Calculated properties

Compound  Space group  Method  Remark  Result
Ba3CrO9Ta2  #164  MACE-MPA-0 (machine-learned potential)  -  c44 52.72 GPa; polycrystalline Poisson's ratio ν (Hill average) 0.127; longitudinal acoustic velocity (polycrystalline average) 4.356 km s⁻¹; polycrystalline shear wave velocity 2.847 km s⁻¹; Debye characteristic temperature from elastic data 384.9 K
Cl6Ge2LiNa  #146  MACE-MPA-0 (machine-learned potential)  -  c44 1.54 GPa; polycrystalline Poisson's ratio ν (Hill average) 0.328; longitudinal acoustic velocity (polycrystalline average) 2.197 km s⁻¹; polycrystalline shear wave velocity 1.112 km s⁻¹; Debye characteristic temperature from elastic data 121.2 K
ZrW2CrN2  P4mm  MACE-MPA-0 (machine-learned potential)  -  c44 87.66 GPa; polycrystalline Poisson's ratio ν (Hill average) 0.342; longitudinal acoustic velocity (polycrystalline average) 5.901 km s⁻¹; polycrystalline shear wave velocity 2.894 km s⁻¹; Debye characteristic temperature from elastic data 421.2 K
Co3Cu4  R3m  PET-OMat-S (machine-learned potential)  -  c44 53.26 GPa; polycrystalline Poisson's ratio ν (Hill average) 0.321; longitudinal acoustic velocity (polycrystalline average) 5.278 km s⁻¹; polycrystalline shear wave velocity 2.709 km s⁻¹; Debye characteristic temperature from elastic data 401.6 K
lithium azide  #166  MACE-MPA-0 (machine-learned potential)  doubtful: the cell is unstable against strain in DFT  c44 12.03 GPa; polycrystalline Poisson's ratio ν (Hill average) 0.274; longitudinal acoustic velocity (polycrystalline average) 5.923 km s⁻¹; polycrystalline shear wave velocity 3.306 km s⁻¹; Debye characteristic temperature from elastic data 476.4 K
Mn3Pd2Pt  #123  PET-OMat-S (machine-learned potential)  not the ground state  c44 82.02 GPa; polycrystalline Poisson's ratio ν (Hill average) 0.332; longitudinal acoustic velocity (polycrystalline average) 4.160 km s⁻¹; polycrystalline shear wave velocity 2.088 km s⁻¹; Debye characteristic temperature from elastic data 281.8 K
In3Lu4Ga  P4/mmm  PET-OMAD-S (machine-learned potential)  -  c44 46.37 GPa; polycrystalline Poisson's ratio ν (Hill average) 0.297; longitudinal acoustic velocity (polycrystalline average) 3.301 km s⁻¹; polycrystalline shear wave velocity 1.773 km s⁻¹; Debye characteristic temperature from elastic data 206.6 K
BaCd3Mg2  #123  PET-OMat-S (machine-learned potential)  -  c44 22.46 GPa; polycrystalline Poisson's ratio ν (Hill average) 0.291; longitudinal acoustic velocity (polycrystalline average) 2.989 km s⁻¹; polycrystalline shear wave velocity 1.622 km s⁻¹; Debye characteristic temperature from elastic data 180.5 K
Mn4ScTa  #123  PET-OMat-S (machine-learned potential)  -  c44 82.69 GPa; polycrystalline Poisson's ratio ν (Hill average) 0.214; longitudinal acoustic velocity (polycrystalline average) 4.707 km s⁻¹; polycrystalline shear wave velocity 2.840 km s⁻¹; Debye characteristic temperature from elastic data 385.6 K
Pt5Ag  P-62m  EAM (force field)  -  c44 42.73 GPa; polycrystalline Poisson's ratio ν (Hill average) 0.390; longitudinal acoustic velocity (polycrystalline average) 4.139 km s⁻¹; polycrystalline shear wave velocity 1.758 km s⁻¹; Debye characteristic temperature from elastic data 238.8 K
CdCo2Mg  #123  MACE-MPA-0 (machine-learned potential)  not the ground state  c44 77.25 GPa; polycrystalline Poisson's ratio ν (Hill average) 0.311
BaMoO6P  #149  r2SCAN meta-GGA  -  c44 36.82 GPa; largest local spin magnetic moment μ_spin 0.836 Bohr magnetons; polycrystalline Poisson's ratio ν (Hill average) 0.327; longitudinal acoustic velocity (polycrystalline average) 6.080 km s⁻¹; polycrystalline shear wave velocity 3.081 km s⁻¹; Debye characteristic temperature from elastic data 429.9 K
scheelite-type PbWO4  I41/a  PET-OMat-S (machine-learned potential)  -  c44 19.63 GPa; polycrystalline Poisson's ratio ν (Hill average) 0.349; longitudinal acoustic velocity (polycrystalline average) 3.453 km s⁻¹; polycrystalline shear wave velocity 1.662 km s⁻¹; Debye characteristic temperature from elastic data 221.9 K
KTlCa2Br6  R3  PET-OMAD-S (machine-learned potential)  -  c44 9.23 GPa; polycrystalline Poisson's ratio ν (Hill average) 0.346; longitudinal acoustic velocity (polycrystalline average) 2.820 km s⁻¹; polycrystalline shear wave velocity 1.370 km s⁻¹; Debye characteristic temperature from elastic data 141.5 K
NiRu9  #187  PET-OMat-S (machine-learned potential)  -  c44 135.8 GPa; polycrystalline Poisson's ratio ν (Hill average) 0.262; longitudinal acoustic velocity (polycrystalline average) 6.441 km s⁻¹; polycrystalline shear wave velocity 3.656 km s⁻¹; Debye characteristic temperature from elastic data 507.8 K
CePdSi  #194  r2SCAN meta-GGA  -  c44 36.78 GPa; polycrystalline Poisson's ratio ν (Hill average) 0.338; longitudinal acoustic velocity (polycrystalline average) 4.619 km s⁻¹; polycrystalline shear wave velocity 2.284 km s⁻¹; Debye characteristic temperature from elastic data 278.8 K